Cr2OSBr2 (Pmmn), at 1 GPa; vdW-DF-cx; maximum site-projected spin moment: 3.084 Bohr magnetons